compound	space group	case	functional	remark	result
IrLiSe₂	R3̄m, #166	-3% biaxial strain in the (11-20) plane	r2SCAN meta-GGA	doubtful	mean electronic relative permittivity 11.75; long-wavelength refractive index (mean over directions) 3.428
Au₂AgNa₃C₆	C2/m, #12	-	r2SCAN meta-GGA	-	mean electronic relative permittivity 4.419; long-wavelength refractive index (mean over directions) 2.102
Bi₂Na₂O₂SSe	P4mm, #99	+0.75% uniaxial strain along [001]	GGA-PBEsol	-	mean electronic relative permittivity 8.299; long-wavelength refractive index (mean over directions) 2.881
VNbTaN₃	P6̄, #174	-	SevenNet-0 (machine-learned potential)	-	lowest optical phonon at the zone centre (negative if imaginary) 77.28 cm⁻¹